Relaxed structures from a DFT study of interstitial Fe in Ga7AlAs8 (F-43m)

They can include metastable forms and reference structures, such as a clean host or a free molecule. Learned potentials proposed many of the starting structures, and made any amorphous part.

A periodic cell (Al4As32FeGa28, charge +2, atomic moments summing to 3.6 μB), relaxed in r2SCAN with forces of up to 0.23 eV/Å left:
65
Lattice="0 11.3396 0 -11.3396 0 0 0 0 11.3396" pbc="T T T"
Ga -0.009 0 0.006
Al -5.619 0.052 0.044
Ga -8.508 2.832 0.008
Ga -2.836 2.832 0.003
Al -0.046 5.627 0.04
Ga -5.667 5.66 0.007
Ga -2.838 8.499 0.009
Ga -8.498 8.509 0.093
As -7.095 1.419 1.42
As -1.418 1.418 1.416
As -9.922 4.245 1.42
As -4.252 4.248 1.417
As -7.078 7.066 1.433
As -1.424 7.089 1.423
As -9.94 9.932 1.433
As -4.251 9.914 1.419
Ga -8.506 0.004 2.833
Ga -2.833 0.007 2.828
Ga -5.662 2.836 2.831
Ga -0.005 2.834 2.833
Ga -8.509 5.658 2.833
Ga -2.837 5.664 2.832
Ga -5.663 8.499 2.831
Ga -0.009 8.501 2.834
As -9.917 1.418 4.246
As -4.247 1.42 4.245
As -7.096 4.246 4.248
As -1.419 4.252 4.248
As -9.94 7.068 4.243
As -4.25 7.092 4.249
As -7.069 9.936 4.239
As -1.423 9.914 4.247
Al -0.05 0.054 5.613
Al -5.62 5.623 5.614
Ga -8.5 8.507 5.582
Ga -5.66 0.011 5.655
Ga -8.508 2.831 5.661
Ga -2.834 2.838 5.659
Ga -0.008 5.66 5.666
Ga -2.834 8.501 5.662
As -7.07 1.427 7.069
As -1.425 1.419 7.092
As -9.94 4.231 7.074
As -4.252 4.247 7.093
As -7.081 7.053 7.081
As -1.436 7.066 7.075
As -9.961 9.929 7.074
As -4.241 9.94 7.067
Ga -2.833 0.004 8.506
Ga -8.501 0.084 8.498
Ga -5.663 2.834 8.507
Ga -0.01 2.831 8.504
Ga -8.501 5.57 8.499
Ga -2.836 5.657 8.506
Fe -8.516 8.507 8.501
Ga -5.58 8.509 8.498
Ga -0.096 8.508 8.496
As -9.94 1.423 9.937
As -4.25 1.417 9.913
As -7.077 4.234 9.94
As -1.424 4.242 9.917
As -9.937 7.07 9.935
As -4.246 7.068 9.936
As -1.435 9.928 9.94
As -7.08 9.927 9.952

A periodic cell (Al4As32FeGa28, charge +4), relaxed in r2SCAN with forces of up to 0.16 eV/Å left:
65
Lattice="0 11.3396 0 -11.3396 0 0 0 0 11.3396" pbc="T T T"
Ga -11.327 0.02 0.007
Al -5.667 0.002 0.011
Ga -8.52 2.829 0.032
Ga -2.84 2.827 0.004
Al -0.028 5.649 0.001
Ga -5.65 5.686 0.015
Ga -2.843 8.497 0.02
As -7.094 1.406 1.415
As -1.429 1.403 1.407
As -4.26 4.234 1.408
As -9.934 4.261 1.421
As -7.102 7.084 1.407
As -1.415 7.079 1.422
As -9.926 9.909 1.408
As -4.259 9.915 1.414
Ga -8.505 0.018 2.832
Ga -2.838 0.007 2.825
Ga -11.318 2.823 2.818
Ga -5.663 2.829 2.824
Ga -8.481 5.658 2.843
Ga -2.85 5.695 2.823
Ga -5.65 8.504 2.828
Ga -0.012 8.531 2.844
As -4.271 1.396 4.239
As -1.517 4.15 4.195
As -7.063 4.252 4.225
As -7.07 9.934 4.221
As -1.417 9.942 4.231
As -9.928 1.42 4.265
As -9.941 7.062 4.296
As -4.255 7.079 4.267
Ga -0.117 5.579 5.517
Ga -8.478 2.888 5.633
Ga -2.794 8.529 5.633
Ga -5.665 0.009 5.675
Al -0.018 0.012 5.658
Ga -2.881 2.799 5.711
Al -5.672 5.656 5.66
Ga -8.457 8.573 5.652
Fe -10.022 6.939 7.042
As -7.103 1.434 7.078
As -1.409 1.421 7.092
As -9.922 4.34 7.087
As -4.254 4.266 7.094
As -7.116 7.077 7.086
As -1.343 7.077 7.089
As -9.929 9.916 7.085
As -4.24 9.903 7.077
Ga -8.475 0.018 8.522
Ga -2.835 0.026 8.504
Ga -5.635 2.831 8.504
Ga -0.01 2.883 8.516
Ga -2.798 5.659 8.522
Ga -5.661 8.536 8.521
Ga -8.38 5.646 8.607
Ga -0.02 8.614 8.575
As -9.929 1.423 9.903
As -4.262 1.397 9.924
As -1.437 4.234 9.939
As -9.949 7.058 9.876
As -4.253 7.076 9.904
As -7.083 9.928 9.918
As -7.052 4.189 9.97
As -1.464 9.945 9.956
Ga -8.485 8.528 11.321

A periodic cell (Al4As32FeGa28, charge +4, atomic moments summing to 3.6 μB), relaxed in r2SCAN:
65
Lattice="0 11.3396 0 -11.3396 0 0 0 0 11.3396" pbc="T T T"
Ga -0.005 0.006 0.01
Ga -8.507 2.838 0.012
Ga -2.833 2.837 0.006
Ga -5.663 5.663 0.009
Ga -2.831 8.501 0.012
Al -5.61 0.058 0.063
Al -0.058 5.611 0.06
Ga -8.497 8.512 0.11
As -7.104 1.418 1.42
As -1.425 1.413 1.414
As -9.921 4.24 1.421
As -4.257 4.245 1.414
As -7.078 7.061 1.432
As -1.429 7.088 1.421
As -9.948 9.931 1.432
As -4.251 9.904 1.42
Ga -8.504 0.012 2.834
Ga -2.828 0.012 2.833
Ga -5.657 2.841 2.834
Ga -0.003 2.834 2.836
Ga -8.507 5.66 2.832
Ga -2.834 5.665 2.837
Ga -5.657 8.505 2.834
Ga -0.01 8.502 2.833
As -9.921 1.412 4.248
As -4.254 1.415 4.243
As -7.103 4.245 4.245
As -1.424 4.244 4.246
As -9.951 7.057 4.23
As -4.257 7.088 4.247
As -7.069 9.94 4.23
As -1.425 9.905 4.245
Ga -8.505 8.504 5.54
Al -0.054 0.053 5.616
Al -5.614 5.615 5.616
Ga -5.656 0.014 5.659
Ga -8.503 2.838 5.658
Ga -2.83 2.839 5.658
Ga -0.007 5.662 5.664
Ga -2.831 8.505 5.658
As -7.069 1.432 7.06
As -1.426 1.417 7.096
As -9.949 4.227 7.066
As -4.252 4.243 7.097
As -7.095 7.083 7.085
As -1.442 7.059 7.067
As -9.926 9.913 7.085
As -4.237 9.94 7.06
Ga -2.83 0.013 8.507
Ga -8.501 0.128 8.505
Ga -5.656 2.839 8.507
Ga -0.009 2.839 8.508
Ga -8.501 5.558 8.498
Ga -2.83 5.66 8.508
Fe -8.512 8.496 8.516
Ga -5.541 8.508 8.505
Ga -0.111 8.508 8.499
As -9.951 1.428 9.941
As -4.256 1.412 9.912
As -7.078 4.228 9.94
As -1.427 4.242 9.912
As -9.94 7.069 9.926
As -4.242 7.059 9.941
As -7.088 9.92 9.919
As -1.441 9.931 9.941

A periodic cell (Al4As32FeGa28, atomic moments summing to 2.1 μB), relaxed in r2SCAN:
65
Lattice="0 11.3396 0 -11.3396 0 0 0 0 11.3396" pbc="T T T"
Al -5.636 0.01 0.042
Al -0.031 5.629 0.036
Ga -5.666 5.668 0
Ga -8.474 8.507 0.03
As -7.09 1.427 1.405
As -1.419 1.422 1.41
As -4.253 4.247 1.42
As -9.911 4.25 1.416
As -7.073 7.088 1.425
As -1.43 7.087 1.411
As -9.929 9.925 1.403
As -4.239 9.907 1.424
Ga -8.515 0.019 2.809
Ga -2.832 0.007 2.834
Ga -11.338 2.836 2.83
Ga -5.68 2.835 2.83
Ga -8.502 5.68 2.829
Ga -2.842 5.674 2.83
Ga -5.666 8.5 2.84
Ga -0.023 8.512 2.815
As -4.261 1.417 4.249
As -7.089 4.259 4.239
As -1.418 4.256 4.244
As -9.949 7.093 4.218
As -7.089 9.95 4.216
As -9.931 1.415 4.25
As -4.261 7.078 4.252
As -1.429 9.922 4.253
Ga -8.514 2.855 5.648
Ga -8.519 8.522 5.585
Al -0.012 0.003 5.662
Ga -2.833 2.833 5.659
Al -5.636 5.624 5.655
Ga -0.002 5.68 5.662
Ga -2.87 8.512 5.664
Ga -5.681 11.338 5.668
As -7.095 7.08 6.942
As -7.089 1.45 7.058
As -1.43 1.413 7.082
As -4.24 4.243 7.099
As -9.928 4.262 7.081
As -1.438 7.095 7.061
As -9.914 9.924 7.079
As -4.302 9.904 7.103
Ga -2.871 0.003 8.494
Ga -8.521 0.078 8.48
Ga -5.667 2.827 8.507
Ga -0.022 2.849 8.492
Ga -8.475 5.636 8.501
Ga -2.828 5.678 8.503
Ga -5.701 8.455 8.55
Ga -0.05 8.525 8.479
Fe -8.137 8.073 8.934
As -9.948 1.446 9.912
As -4.262 1.415 9.929
As -7.072 4.242 9.92
As -1.43 4.254 9.917
As -10.048 7.075 9.932
As -4.244 7.078 9.928
As -1.438 9.945 9.91
As -7.095 10.064 9.925
Ga -0.003 0.005 11.326
Ga -8.503 2.838 11.325
Ga -2.842 2.836 11.332
Ga -2.828 8.503 11.327

A periodic cell (Al4As32FeGa28, charge -2), relaxed in r2SCAN with forces of up to 0.18 eV/Å left:
65
Lattice="0 11.3396 0 -11.3396 0 0 0 0 11.3396" pbc="T T T"
Al -5.667 0.012 0.032
Ga -5.591 5.593 0.011
Ga -2.856 8.504 0.035
Ga -2.818 2.717 0.107
Ga -8.569 2.831 0.056
Al -0.048 5.617 0.051
As -1.056 1.33 1.068
As -7.103 1.436 1.438
As -7.012 7.048 1.421
As -1.442 7.084 1.446
As -9.853 9.83 1.428
As -4.205 9.978 1.436
As -9.963 4.243 1.501
As -4.239 4.236 1.572
Fe -2.471 2.521 2.507
Ga -2.646 0.139 2.667
Ga -8.525 0.017 2.839
Ga -0.075 2.704 2.817
Ga -8.519 5.714 2.832
Ga -0.02 8.502 2.85
Ga -5.667 8.558 2.827
Ga -5.789 2.904 2.921
Ga -2.924 5.779 2.916
As -4.12 1.631 4.133
As -1.613 4.201 4.222
As -7.085 9.966 4.239
As -1.423 9.966 4.212
As -9.933 1.421 4.277
As -7.177 4.329 4.331
As -9.934 7.104 4.259
As -4.326 7.175 4.326
Ga -5.538 0.081 5.53
Ga -0.024 5.564 5.553
Al -0.031 0.016 5.67
Ga -8.534 2.83 5.719
Al -5.722 5.719 5.723
Ga -8.511 8.549 5.667
Ga -2.826 8.554 5.671
Ga -2.942 2.906 5.823
As -7.02 1.421 7.03
As -1.419 7.028 7
As -1.438 1.438 7.109
As -9.972 4.235 7.114
As -7.131 7.131 7.129
As -9.938 9.942 7.09
As -4.244 9.968 7.08
As -4.343 4.339 7.201
Ga -8.447 0.026 8.45
Ga 0 8.419 8.439
Ga -2.844 0.017 8.525
Ga -8.536 5.667 8.525
Ga -2.828 5.715 8.532
Ga -5.666 8.548 8.508
Ga -5.717 2.828 8.554
Ga -0.05 2.832 8.569
As -1.442 9.816 9.844
As -9.885 1.393 9.888
As -4.259 7.111 9.938
As -7.087 9.941 9.937
As -4.266 1.424 9.951
As -7.129 4.237 9.968
As -1.495 4.24 9.971
As -9.963 7.047 9.96
Ga -11.182 11.075 11.161
Ga -8.448 8.428 11.335

A periodic cell (Al4As32FeGa28, charge -1, atomic moments summing to 1.4 μB), relaxed in r2SCAN:
65
Lattice="0 11.3396 0 -11.3396 0 0 0 0 11.3396" pbc="T T T"
Al -5.631 0.008 0.042
Al -0.031 5.624 0.042
Ga -8.474 8.49 0.018
As -7.086 1.423 1.407
As -1.419 1.429 1.401
As -9.917 4.245 1.423
As -4.257 4.26 1.407
As -7.072 7.092 1.431
As -1.428 7.087 1.414
As -9.917 9.922 1.391
As -4.235 9.911 1.424
Ga -8.517 0.009 2.813
Ga -2.829 0.006 2.838
Ga -5.676 2.84 2.826
Ga -0.011 2.824 2.842
Ga -8.509 5.676 2.834
Ga -2.85 5.673 2.833
Ga -5.672 8.5 2.846
Ga -0.012 8.518 2.81
As -9.925 1.416 4.25
As -4.257 1.422 4.245
As -7.086 4.259 4.242
As -1.419 4.264 4.238
As -9.951 7.094 4.223
As -7.084 9.955 4.215
As -4.26 7.084 4.253
As -1.423 9.92 4.256
Ga -8.529 8.531 5.588
Al -0.01 0.004 5.66
Ga -2.83 2.829 5.662
Ga -8.517 2.853 5.656
Al -5.63 5.624 5.656
Ga -0.009 5.671 5.668
Ga -2.871 8.512 5.669
Ga -5.683 11.338 5.669
As -7.088 7.087 6.938
As -1.422 1.409 7.085
As -7.085 1.451 7.051
As -4.235 4.243 7.096
As -9.919 4.273 7.083
As -1.438 7.097 7.055
As -9.923 9.925 7.08
As -4.296 9.91 7.097
Ga -8.53 0.078 8.475
Ga -5.672 2.818 8.506
Ga -0.013 2.853 8.487
Ga -8.475 5.644 8.514
Ga -2.83 5.677 8.503
Ga -5.687 8.46 8.545
Ga -0.072 8.521 8.485
Ga -2.871 11.338 8.494
Fe -8.129 8.073 8.929
As -9.95 1.444 9.912
As -4.26 1.414 9.923
As -7.072 4.235 9.914
As -1.427 4.252 9.919
As -10.065 7.075 9.929
As -4.239 7.075 9.931
As -1.438 9.952 9.909
As -7.088 10.067 9.917
Ga -8.509 2.833 11.331
Ga -2.85 2.835 11.333
Ga -5.687 5.668 11.337
Ga -2.83 8.504 11.329
Ga -0.008 11.338 11.334

A periodic cell (Al4As32FeGa28, charge +1, atomic moments summing to 2.8 μB), relaxed in r2SCAN:
65
Lattice="0 11.3396 0 -11.3396 0 0 0 0 11.3396" pbc="T T T"
Al -5.622 0.045 0.047
Al -0.075 5.591 0.081
Ga -8.476 8.537 0.055
As -7.091 1.43 1.415
As -1.417 1.42 1.413
As -9.914 4.236 1.429
As -4.252 4.253 1.413
As -7.08 7.079 1.416
As -1.433 7.094 1.427
As -9.931 9.934 1.417
As -4.239 9.917 1.419
Ga -8.504 0.01 2.826
Ga -2.829 0.006 2.832
Ga -5.663 2.839 2.831
Ga -0.002 2.826 2.84
Ga -8.505 5.669 2.832
Ga -2.845 5.67 2.837
Ga -5.663 8.504 2.826
Ga -0.001 8.504 2.829
As -4.249 1.42 4.247
As -7.089 4.252 4.244
As -1.419 4.253 4.244
As -9.933 7.079 4.241
As -4.263 7.087 4.25
As -7.074 9.937 4.229
As -1.417 9.918 4.244
As -9.922 1.408 4.251
Al -0.022 0.014 5.643
Al -5.647 5.641 5.643
Ga -8.499 8.509 5.607
Ga -2.841 8.505 5.65
Ga -5.665 0.006 5.657
Ga -8.504 2.831 5.651
Ga -2.828 2.834 5.661
Ga -0.005 5.665 5.659
As -7.073 1.429 7.069
As -1.413 1.416 7.084
As -9.931 4.237 7.065
As -4.247 4.248 7.082
As -7.074 7.088 7.052
As -1.439 7.075 7.061
As -9.921 9.925 7.068
As -4.241 9.937 7.068
Ga -8.5 0.047 8.492
Ga -2.836 0.01 8.501
Ga -5.662 2.837 8.5
Ga -0.001 2.834 8.5
Ga -8.499 5.616 8.475
Ga -2.837 5.665 8.5
Ga -5.618 8.508 8.491
Ga -0.07 8.507 8.478
Fe -8.59 8.367 8.766
As -9.928 1.419 9.922
As -4.252 1.421 9.917
As -1.428 4.241 9.914
As -7.081 4.252 9.917
As -4.248 7.08 9.922
As -1.424 9.932 9.919
As -7.031 9.977 9.94
As -10.025 7.005 9.956
Ga -0.005 0.005 11.335
Ga -8.503 2.837 11.329
Ga -2.84 2.832 11.337
Ga -5.666 5.667 11.335
Ga -2.833 8.506 11.331

A periodic cell (Al4As32FeGa28, charge +3, atomic moments summing to 4.2 μB), relaxed in r2SCAN:
65
Lattice="0 11.3396 0 -11.3396 0 0 0 0 11.3396" pbc="T T T"
Ga -0.009 0.001 0.007
Ga -8.509 2.835 0.009
Ga -2.838 2.831 0.005
Ga -5.668 5.66 0.007
Ga -2.834 8.5 0.009
Al -5.615 0.054 0.055
Al -0.062 5.606 0.06
Ga -8.502 8.507 0.109
As -7.099 1.421 1.421
As -1.419 1.415 1.415
As -9.918 4.241 1.424
As -4.252 4.251 1.415
As -7.073 7.065 1.435
As -1.427 7.089 1.423
As -9.944 9.934 1.435
As -4.249 9.909 1.42
Ga -8.506 0.008 2.832
Ga -2.832 0.011 2.83
Ga -5.657 2.838 2.829
Ga -0.008 2.829 2.835
Ga -8.509 5.658 2.83
Ga -2.838 5.66 2.836
Ga -5.661 8.504 2.833
Ga -0.012 8.498 2.83
As -4.25 1.419 4.246
As -7.101 4.246 4.245
As -1.419 4.249 4.25
As -9.947 7.062 4.235
As -7.065 9.945 4.233
As -1.423 9.908 4.246
As -9.917 1.415 4.251
As -4.255 7.091 4.251
Ga -8.504 8.504 5.54
Al -0.058 0.054 5.612
Al -5.616 5.611 5.613
Ga -5.657 0.01 5.656
Ga -8.506 2.834 5.659
Ga -2.833 2.836 5.654
Ga -0.01 5.66 5.663
Ga -2.835 8.502 5.658
As -7.066 1.431 7.062
As -1.423 1.421 7.097
As -9.946 4.232 7.07
As -4.249 4.245 7.097
As -7.089 7.083 7.085
As -1.437 7.064 7.071
As -9.924 9.92 7.084
As -4.236 9.943 7.062
Ga -2.836 0.008 8.502
Ga -8.505 0.125 8.502
Ga -5.661 2.833 8.502
Ga -0.012 2.836 8.507
Ga -8.502 5.554 8.499
Ga -2.834 5.658 8.506
Fe -8.514 8.497 8.513
Ga -5.543 8.502 8.502
Ga -0.113 8.508 8.499
As -9.948 1.431 9.944
As -4.254 1.415 9.915
As -7.073 4.23 9.942
As -1.427 4.243 9.915
As -9.938 7.071 9.933
As -4.237 7.061 9.945
As -7.087 9.921 9.921
As -1.439 9.936 9.942

A periodic cell (Al4As32FeGa28, charge +3, atomic moments summing to 4.3 μB), relaxed in r2SCAN:
65
Lattice="0 11.3396 0 -11.3396 0 0 0 0 11.3396" pbc="T T T"
Ga -8.485 2.825 0.006
Ga -2.823 8.502 0.006
Al -5.653 11.329 0.012
Ga -2.892 2.754 0.074
Al -11.326 5.659 0.08
Ga -8.404 8.58 0.067
As -7.068 1.413 1.41
As -1.388 1.4 1.425
As -9.894 4.231 1.423
As -4.248 4.258 1.423
As -7.06 7.067 1.424
As -1.414 7.092 1.421
As -9.919 9.925 1.421
As -4.233 9.915 1.413
Ga -8.468 0.003 2.827
Ga -11.318 2.827 2.827
Ga -5.655 2.817 2.829
Ga -8.491 5.663 2.825
Ga -2.818 5.667 2.825
Ga -11.325 8.498 2.824
Ga -5.643 8.515 2.831
Ga -2.832 11.334 2.83
As -9.922 1.399 4.243
As -4.236 1.413 4.249
As -1.42 4.226 4.232
As -7.06 4.264 4.236
As -9.887 7.101 4.233
As -4.243 7.062 4.243
As -7.069 9.917 4.245
As -1.382 9.929 4.235
Ga -11.322 5.663 5.55
Ga -8.403 2.754 5.58
Ga -2.891 8.584 5.577
Ga -5.651 11.336 5.647
Ga -2.824 2.824 5.661
Al -5.649 5.66 5.667
Ga -8.477 8.507 5.656
Al -11.322 11.333 5.67
As -7.059 1.403 7.1
As -1.417 1.401 7.069
As -9.896 4.24 7.075
As -4.245 4.228 7.071
As -7.051 7.101 7.059
As -1.405 7.084 7.075
As -9.884 9.928 7.063
As -4.242 9.926 7.099
Ga -2.818 0.002 8.503
Ga -11.312 2.731 8.493
Ga -5.643 2.826 8.505
Fe -11.321 5.66 8.519
Ga -8.37 5.668 8.495
Ga -2.914 5.674 8.492
Ga -5.65 8.499 8.498
Ga -11.32 8.608 8.498
Ga -8.489 11.336 8.498
As -9.891 1.397 9.938
As -4.246 1.397 9.914
As -7.059 4.225 9.935
As -1.419 4.228 9.928
As -9.902 7.082 9.928
As -4.25 7.095 9.938
As -7.059 9.927 9.9
As -1.42 9.926 9.936
Ga -5.654 5.661 11.335
Ga -11.327 11.335 11.336

A periodic cell (Al4As32FeGa28, charge +2, atomic moments summing to 3.6 μB), relaxed in r2SCAN with forces of up to 0.14 eV/Å left:
65
Lattice="0 11.3396 0 -11.3396 0 0 0 0 11.3396" pbc="T T T"
As -7.069 1.429 1.393
As -1.447 1.428 1.393
As -9.891 4.251 1.391
As -4.241 4.256 1.408
As -7.065 7.078 1.411
As -1.421 7.067 1.389
As -9.89 9.867 1.39
As -4.258 9.905 1.392
Fe -11.279 0.035 2.746
Ga -8.418 0.006 2.827
Ga -2.909 0 2.814
Ga -5.653 2.834 2.817
Ga -11.318 2.909 2.827
Ga -8.496 5.674 2.818
Ga -2.828 5.672 2.824
Ga -11.328 8.415 2.813
Ga -5.654 8.498 2.825
As -7.055 4.274 4.214
As -4.246 7.079 4.24
As -1.402 9.923 4.228
As -9.905 1.42 4.294
As -4.253 1.426 4.254
As -1.422 4.257 4.253
As -9.902 7.073 4.256
As -7.067 9.904 4.255
Ga -2.829 2.835 5.667
Ga -8.411 2.915 5.701
Ga -11.332 5.668 5.659
Al -5.653 5.671 5.669
Ga -8.49 8.498 5.667
Ga -2.852 8.471 5.689
Al -11.329 11.333 5.73
Ga -5.657 11.336 5.661
As -7.068 1.411 7.077
As -1.422 1.419 7.082
As -9.916 4.257 7.075
As -4.241 4.251 7.074
As -7.073 7.085 7.073
As -1.397 7.084 7.079
As -9.905 9.903 7.085
As -4.239 9.928 7.077
Ga -8.499 0.001 8.478
Ga -2.83 0.004 8.494
Ga -11.329 2.828 8.477
Ga -5.652 2.844 8.491
Ga -8.482 5.672 8.488
Ga -2.831 5.674 8.482
Ga -11.323 8.497 8.495
Ga -5.65 8.496 8.48
As -9.898 1.43 9.899
As -4.253 1.404 9.911
As -7.069 4.256 9.905
As -1.381 4.269 9.883
As -9.923 7.069 9.908
As -4.237 7.088 9.905
As -7.059 9.941 9.881
As -1.421 9.905 9.9
Ga -2.874 2.915 11.234
Ga -8.404 8.438 11.231
Ga -11.319 11.335 11.245
Ga -8.479 2.841 11.315
Al -11.326 5.659 11.335
Ga -5.651 5.671 11.312
Ga -2.829 8.499 11.327
Al -5.664 11.334 11.331

A periodic cell (Al4As32FeGa28, charge +2, atomic moments summing to 3.6 μB), relaxed in r2SCAN:
65
Lattice="0 11.3396 0 -11.3396 0 0 0 0 11.3396" pbc="T T T"
Al -5.695 0.007 0.007
Ga -8.517 2.843 0.004
As -7.1 1.431 1.413
As -1.421 1.417 1.432
As -9.932 4.256 1.422
As -4.265 4.269 1.411
As -7.116 7.111 1.432
As -4.279 9.941 1.429
As -9.914 9.956 1.394
As -1.421 7.113 1.465
Ga -8.511 0.027 2.842
Ga -2.847 0.009 2.837
Ga -0.002 2.842 2.836
Ga -8.519 5.676 2.834
Ga -5.681 8.515 2.84
Ga -5.711 2.819 2.866
Ga -2.845 5.689 2.919
Ga -11.264 8.599 2.887
As -7.096 9.938 4.245
As -9.94 1.427 4.255
As -4.259 1.425 4.254
As -1.421 4.246 4.261
As -7.104 4.27 4.251
As -9.925 7.091 4.259
As -4.287 7.101 4.272
As -1.435 9.939 4.255
Ga -5.69 0.018 5.661
Al -0.007 0.014 5.67
Ga -8.509 2.836 5.656
Ga -2.848 2.842 5.669
Al -5.694 5.674 5.673
Ga -0.017 5.683 5.661
Ga -8.51 8.534 5.665
Ga -2.844 8.511 5.659
As -7.097 1.43 7.084
As -1.433 1.431 7.083
As -4.278 4.25 7.079
As -9.911 4.29 7.062
As -7.106 7.093 7.079
As -1.412 7.115 7.079
As -9.93 9.941 7.079
As -4.24 9.954 7.066
Ga -11.263 2.803 8.422
Ga -2.843 5.684 8.423
Ga -5.739 8.603 8.418
Ga -8.512 0.012 8.489
Ga -2.843 0.022 8.505
Ga -5.682 2.838 8.502
Ga -8.514 5.69 8.507
Ga -11.333 8.527 8.494
As -9.926 1.424 9.928
As -4.288 1.407 9.918
As -7.116 4.246 9.908
As -1.423 4.217 9.91
As -9.936 7.106 9.912
As -4.315 7.108 9.909
As -7.106 9.938 9.929
As -1.414 9.942 9.904
Ga -0.015 0.018 11.336
Ga -2.847 2.76 11.331
Al -11.297 5.686 11.336
Ga -5.777 5.681 11.337
Fe -2.8 5.739 11.286
Ga -8.517 8.511 11.33
Ga -2.843 8.596 11.335

A periodic cell (Al4As32FeGa28, charge +1, atomic moments summing to 2.9 μB), relaxed in r2SCAN with forces of up to 0.11 eV/Å left:
65
Lattice="0 11.3396 0 -11.3396 0 0 0 0 11.3396" pbc="T T T"
As -7.109 1.403 1.399
As -1.439 1.406 1.409
As -4.279 4.233 1.412
As -9.924 4.252 1.421
As -7.096 7.057 1.425
As -1.455 7.071 1.399
As -9.945 9.944 1.4
As -4.265 9.906 1.405
Fe -9.944 7.033 1.523
Ga -8.509 0.002 2.836
Ga -5.669 2.784 2.816
Ga -0.029 2.824 2.834
Ga -2.861 5.64 2.836
Ga -5.676 8.503 2.835
Ga -0.107 8.587 2.836
Ga -2.854 11.328 2.823
Ga -8.383 5.533 2.903
As -9.958 1.39 4.242
As -4.262 1.39 4.249
As -1.445 4.231 4.246
As -9.919 7.058 4.19
As -4.285 7.054 4.244
As -7.092 9.923 4.237
As -7.049 4.154 4.317
As -1.474 9.922 4.29
Ga -0.02 5.654 5.634
Ga -8.509 8.503 5.63
Ga -8.553 2.78 5.683
Ga -2.852 2.814 5.666
Al -5.674 5.649 5.689
Ga -2.882 8.463 5.671
Ga -5.682 11.327 5.668
Al -0.017 11.323 5.678
As -7.104 1.392 7.088
As -1.436 1.4 7.078
As -9.944 4.244 7.068
As -4.257 4.232 7.087
As -7.112 7.076 7.063
As -1.431 7.065 7.068
As -9.932 9.897 7.068
As -4.274 9.905 7.081
Ga -5.676 2.813 8.492
Ga -0.013 2.815 8.482
Ga -8.509 5.648 8.483
Ga -2.843 5.649 8.495
Ga -5.686 8.48 8.486
Ga -0.029 8.501 8.48
Ga -8.521 11.316 8.495
Ga -2.86 11.333 8.491
As -9.935 1.407 9.907
As -4.282 1.391 9.917
As -7.096 4.238 9.897
As -1.452 4.2 9.902
As -9.958 7.056 9.902
As -4.268 7.067 9.907
As -7.09 9.907 9.907
As -1.436 9.915 9.897
Ga -0.038 0.006 11.305
Ga -8.506 2.83 11.311
Ga -2.871 2.808 11.333
Ga -5.684 5.644 11.317
Al -0.063 5.622 11.29
Ga -8.514 8.513 11.298
Ga -2.856 8.508 11.304
Al -5.688 11.32 11.338

A periodic cell (Al4As32FeGa28, charge +1, atomic moments summing to 2.9 μB), relaxed in r2SCAN:
65
Lattice="0 11.3396 0 -11.3396 0 0 0 0 11.3396" pbc="T T T"
Al -5.686 0.002 0.011
Ga -2.841 2.84 0.004
Ga -8.513 8.503 0
As -7.094 1.424 1.42
As -1.424 1.419 1.423
As -9.919 4.247 1.415
As -4.291 4.242 1.409
As -7.089 7.095 1.424
As -1.418 7.087 1.376
As -4.258 9.928 1.411
As -9.908 9.962 1.401
Ga -8.498 0.017 2.85
Ga -11.32 2.823 2.824
Ga -5.682 2.825 2.848
Ga -8.492 5.65 2.82
Ga -2.849 5.613 2.778
Ga -11.272 8.517 2.769
Ga -5.658 8.514 2.831
Ga -2.844 11.331 2.829
Fe -1.484 7.203 4.242
As -9.937 1.407 4.267
As -4.256 1.41 4.257
As -1.421 4.222 4.251
As -7.088 4.253 4.26
As -9.888 7.091 4.251
As -4.238 7.109 4.285
As -7.083 9.925 4.253
As -1.448 9.896 4.278
Ga -5.713 0.04 5.669
Ga -8.523 2.845 5.669
Ga -2.853 2.823 5.687
Ga -11.311 5.643 5.675
Al -5.667 5.658 5.684
Ga -8.493 8.525 5.687
Al -0.006 11.322 5.683
Ga -2.968 8.631 5.805
As -7.113 1.442 7.099
As -1.422 1.411 7.087
As -4.259 4.244 7.092
As -9.93 4.256 7.109
As -7.087 7.087 7.086
As -1.45 7.118 7.074
As -9.918 9.928 7.091
As -4.345 10.006 7.177
Ga -8.511 0.007 8.51
Ga -2.84 0.045 8.543
Ga -5.677 2.84 8.513
Ga -0.013 2.829 8.508
Ga -8.505 5.682 8.512
Ga -2.848 5.658 8.501
Ga -11.328 8.516 8.502
Ga -5.712 8.495 8.54
As -9.93 1.421 9.925
As -7.094 4.258 9.924
As -1.425 4.251 9.921
As -9.934 7.085 9.928
As -4.256 7.089 9.92
As -7.108 9.933 9.939
As -1.424 9.926 9.914
As -4.277 1.432 9.951
Ga -0.018 0.013 11.33
Ga -8.506 2.836 11.336
Al -11.331 5.645 11.332
Ga -5.685 5.683 11.333
Ga -2.852 8.524 11.327
